Within HSE06+D3, SO2 (P21) (at 3 GPa) is found to have a computed band gap of 3.69 eV.
Within PBE0, triclinic In2AlGa3As6 (P1, No. 1) (at the lattice parameters of In2AlGa3P6) is found to have a computed band gap of 2.51 eV.
tetragonal Ca3MgCu2 (P4/mmm, No. 123) (-1% equibiaxial strain in (100)) was studied in BEEF-vdW, where its computed band gap equals 0.00 eV.
Within vdW-DF, tetragonal LiCuGa2Se4 (I-4, No. 82) (uniaxially strained by -0.75% along [110]) is found to have a computed band gap of 0.63 eV.
Within PBEsol, ScBi3S6 (R-3) is found to have a computed band gap of 1.45 eV.
Within HSE12s, hexagonal W2AlC (P63/mmc, No. 194) (-0.75% equibiaxial strain in (10-10)) is found to have a computed band gap of 0.00 eV.
Within r2SCAN, MgTi2Zn (P4mm) (on the lattice of MgSc2Zn) is found to have a computed band gap of 0.00 eV.
monoclinic Sr4GeSeI2 (P2/m, No. 10) was studied in HSE06, where its computed band gap equals 0.68 eV.